Calculated properties

compound & space group & theory & excess of the least direct gap over the band gap by DD-r2SCANH [eV] \\
\hline
TlPS$_{4}$ & I-4 & DD-r²SCANH with spin-orbit coupling & 0.00 \\
KCuS & Pnma & DD-r²SCANH with spin-orbit coupling & 0.04 \\